First-principles data

Compound & Space group & Case & Theory & Result & expt. \\
\hline
tetragonal magnesium hydride & - & 4 GPa & PBE0 & computed energy gap 5.7 eV & - \\
hcp Rh & P63/mmc & +1% uniaxial strain along [0001], other dimensions held & GGA-PBE & density of states within about 0.2 eV of the Fermi energy 1.777 states/eV per atom; strain energy E$_s$ 1.741 meV per atom; uniaxial stress (tension positive) 3.946 GPa & - \\
CoC$_2$N$_2$S$_2$ & - & nanosheet, ΔL/L$_0$ = +6% along the in-plane direction orthogonal to a shortest lattice vector, other dimensions clamped & HSE03 & net magnetic moment μ 0.1 Bohr magnetons per atom & - \\
PtNi$_7$Si$_4$ & #25 & - & GGA-PBEsol & heat of formation -0.6 eV per atom & - \\
NiCu$_2$Al & #10 & - & GGA-PBEsol & density of states within about 0.2 eV of the Fermi energy 0.451 states/eV per atom; mean Fermi speed 5.366 10⁵ m/s & - \\
Re$_2$MoO$_9$ & #123 & uniaxial strain ε = -3% along [110] & RPBE & density of states within about 0.4 eV of the Fermi energy 0.174 states/eV per atom & - \\
LuMn3CoC & P6/mmm & - & GGA-PBE & net magnetic moment μ 1.2 Bohr magnetons per atom & - \\
manganese orthostannate & #74 & - & r²SCAN & net magnetic moment μ 0.0 Bohr magnetons per atom & Mn2SnO4 (spinel, Fd-3m): saturation moment per atom = 0.05 μB \\